First-principles data

Calculations on W substituting for Si (WSi) in 3C-carborundum (space group F-43m) (uncharged, 2 unpaired e⁻) with PBEsol (partly with r2SCAN force constants) + T-matrix and Boltzmann transport (remark: the same calculation in r2SCAN missed its lab check; leaves out scattering by the defect's spin or reorientation; from a small supercell, whose images affect the defect strongly; the force constants are rough; sensitive to a small gap between the defect's levels) yield a lattice thermal conductivity (LTC) with 1 × 10^17 defects/cm^3 at T = 300 K of 479 W/mK, a lattice thermal conductivity κL (300 K, 1e18 defects/cm³) of 458 W/mK, a lattice thermal conductivity (LTC) with 1 × 10^19 defects/cm^3 at T = 300 K of 361 W/mK and a κph (T = 300 K, N_def = 1 × 10²⁰ cm⁻³) of 162 W/mK.